Simulation summary

Within LDA, BaCrO₄ (barium chromate) (I4₁/a) (at 2.5 GPa) is found to have a harmonic average of the effective mass of holes over crystal directions of 2.335 m₀. CsInS₂ (cesium indium sulfide) (R3̄m) was studied in AK13 (remark: doubtful), where its harmonic average of the effective mass of holes over crystal directions equals 1.081 m₀. C₄H₁₀N₄Te₂ (P1̄) (at 4 GPa) was studied in r2SCAN+D3(BJ)-ATM, where its harmonic average of the effective mass of holes over crystal directions equals 1.185 m₀. hexagonal diamond silicon ([0001], [11̄00] shear strain component = +0.75%) was studied in LDA (remark: doubtful: the gap is so narrow that the bands may be inverted), where its harmonic average of the effective mass of holes over crystal directions equals 0.267 m₀. Measurements on unstrained Si (Fd-3m) find a hole mass of 0.49 m_e (300 K). Within PBEsol, Cd2Zn4S3Se3 (P3m1) is found to have a harmonic average of the effective mass of holes over crystal directions of 0.316 m₀, a G_VRH of 24.40 GPa, an aggregate Young's modulus Y (VRH) of 64.97 GPa, a c11 of 95.24 GPa and a c12 of 47.77 GPa. Within r2SCAN+rVV10, ordered In₀.₅Ga₀.₅P₀.₇₅As₀.₂₅ (Pm) (-0.75% (001) biaxial strain) is found to have a harmonic average of the effective mass of holes over crystal directions of 0.177 m₀, an elastic strain energy of 1.328 meV/atom and an avg. in-plane stress (+ = tension) of -1.210 GPa. Within r2SCAN, SnB2ZrO6 (R-3) is found to have a harmonic average of the effective mass of holes over crystal directions of 1.357 m₀. Na2TeO4 (I4/mmm) was studied in r2SCAN, where its harmonic average of the effective mass of holes over crystal directions equals 1.830 m₀. Within PBEsol, BeHgZn₂S₄ (beryllium mercury zinc sulfide) (R3m) is found to have a harmonic average of the effective mass of holes over crystal directions of 0.452 m₀, a G_VRH of 30.66 GPa, an aggregate Young's modulus Y (VRH) of 80.92 GPa, a c11 of 112.0 GPa and a c12 of 49.23 GPa. Within PBEsol, ZnSeO₄ (zinc selenate) (I4₁/a) (remark: doubtful: it relaxed to a cell whose proportions differ from the given one's by over 8%) is found to have a harmonic average of the effective mass of holes over crystal directions of 3.360 m₀. Within PBEsol, InGaCdO₄ (indium gallium cadmium oxide) (R3m) (lattice fixed to that of InGaZnO₄) (remark: doubtful) is found to have a harmonic average of the effective mass of holes over crystal directions of 1.194 m₀. Rb₃TcO₄ (rubidium technetium oxide) (I4̄2m) (-2% uniaxial strain parallel to [100]) was studied in r2SCAN (remark: doubtful), where its harmonic average of the effective mass of holes over crystal directions equals 6.037 m₀. Within r2SCAN, ZnSnSe₃ (zinc tin selenide) (R3̄) is found to have a harmonic average of the effective mass of holes over crystal directions of 0.415 m₀. Lu₆UO₁₂ (lutetium uranium oxide) (R3̄) was studied in r2SCAN (remark: doubtful), where its harmonic average of the effective mass of holes over crystal directions equals 2.498 m₀. Within vdW-DF-C09, Al₇P₄As₃ (R3m) is found to have a harmonic average of the effective mass of holes over crystal directions of 0.376 m₀. Within HLE16, In₆S₂OSe₆ (Imm2) (remark: doubtful) is found to have a harmonic average of the effective mass of holes over crystal directions of 3.494 m₀. Within r2SCAN, Au₃VSSe₃ (R3m) is found to have a harmonic average of the effective mass of holes over crystal directions of 0.451 m₀, a G_VRH of 15.24 GPa, an aggregate Young's modulus Y (VRH) of 39.97 GPa, a c11 of 53.77 GPa and a c12 of 23.61 GPa. C₁₈H₁₂N₄ (P1̄) (at 1 GPa) was studied in MVS (remark: doubtful), where its harmonic average of the effective mass of holes over crystal directions equals 0.732 m₀. ordered AlP₀.₆₂₅Sb₀.₃₇₅ (Amm2) was studied in PBEsol, where its harmonic average of the effective mass of holes over crystal directions equals 0.342 m₀, its G_VRH equals 37.39 GPa, its aggregate Young's modulus Y (VRH) equals 95.55 GPa, its Voigt-Reuss-Hill Poisson ratio ν_VRH equals 0.278 and its Vickers hardness predicted by an empirical model equals 5.647 GPa. ordered W₀.₅Mo₀.₅Se₀.₂₅Te₁.₇₅ (P3m1) (+1% uniaxial strain parallel to [11̄00]) was studied in LDA (remark: doubtful: the gap is so narrow that the bands may be inverted), where its harmonic average of the effective mass of holes over crystal directions equals 1.435 m₀. Within LDA, GeIBr₂ (C2/m) (at 2 GPa) is found to have a harmonic average of the effective mass of holes over crystal directions of 1.949 m₀. AgSi2AsP2 (Cc) was studied in PBEsol, where its harmonic average of the effective mass of holes over crystal directions equals 0.216 m₀. Within TASK, CO2 (P42/mnm) (at 0.5 GPa) (remark: doubtful) is found to have a harmonic average of the effective mass of holes over crystal directions of 3.108 m₀. Within r2SCAN, Ge₂Sn₃ZnO₆ (P4mm) (at 2 GPa) is found to have a harmonic average of the effective mass of holes over crystal directions of 1.221 m₀. Within LDA, Mg₅BeSSe₅ (R3) is found to have a harmonic average of the effective mass of holes over crystal directions of 0.570 m₀. Ga₂Sc₄N₃P₃ (P3m1) was studied in r2SCAN, where its harmonic average of the effective mass of holes over crystal directions equals 0.358 m₀. Within MVS, cubic ScPb2TaO6 (Fm-3m) (at 6 GPa) is found to have a harmonic average of the effective mass of holes over crystal directions of 0.447 m₀. NaCdI₃ (sodium cadmium iodide) (R3̄) (-1% (0001) biaxial strain) was studied in GLLB-SC (remark: doubtful), where its harmonic average of the effective mass of holes over crystal directions equals 1.026 m₀. Within r2SCAN+D3(BJ), C₂H₆Hg (P2₁/c) (remark: doubtful) is found to have a harmonic average of the effective mass of holes over crystal directions of 1.936 m₀. Within optB88-vdW, 1T-PtS2 (P-3m1) (remark: doubtful) is found to have a harmonic average of the effective mass of holes over crystal directions of 0.900 m₀. ordered PbMg₂S₀.₅Se₂.₅ (P3m1) was studied in PBEsol, where its harmonic average of the effective mass of holes over crystal directions equals 1.044 m₀. Within PBEsol, Ca2Sn4Se3S3 (P2/m) (remark: doubtful: the gap is so narrow that the bands may be inverted) is found to have a harmonic average of the effective mass of holes over crystal directions of 0.150 m₀.